First-principles data

RPBE on rescaled r2SCAN geometries run on PtAl2 (platinum dialuminide) (space group Fm-3m), P bound to the Al vacancy, P with 4 Pt and 6 Al neighbors (remark: not checked against measurements; the lowest interstitial has a host atom off its site, which may take a high barrier to reach; in the undisturbed crystal it would dissolve less, bind to vacancies much more strongly and perhaps move faster) finished: ZPE-uncorrected E_bind(P_i–vacancy) with attraction taken as positive = 1.38 eV, P–vacancy binding energy (relative to interstitial P, positive for attraction, with r2SCAN ZPE correction) = 1.37 eV